DFT results

At the r²SCAN level, LaZn3Al [Cmme] shows a ⟨V_Bader⟩(La) of 23.0 Å3, a ⟨V_Bader⟩(Zn) of 19.8 Å3 and a ⟨V_Bader⟩(Al) of 15.7 Å3.

At the r²SCAN level, monoclinic Co1 Rb3 Rh2 S6 [C2/m, No. 12] shows a ⟨V_Bader⟩(Rb) of 24.3 Å3, a ⟨V_Bader⟩(Co) of 10.1 Å3, a ⟨V_Bader⟩(Rh) of 15.0 Å3 and a ⟨V_Bader⟩(S) of 22.2 Å3.

At the r²SCAN+U level, rhombohedral I6 Na1 Pu1 Tl2 [R3, No. 146] shows a ⟨V_Bader⟩(Na) of 10.6 Å3, a ⟨V_Bader⟩(Tl) of 35.7 Å3, a ⟨V_Bader⟩(Pu) of 23.0 Å3 and a ⟨V_Bader⟩(I) of 54.7 Å3.

According to r²SCAN, monoclinic Cr4 Cs2 O13 [P2₁/c, No. 14] has a ⟨V_Bader⟩(Cs) of 36.2 Å3, a ⟨V_Bader⟩(Cr) of 7.4 Å3 and a ⟨V_Bader⟩(O) of 18.2 Å3.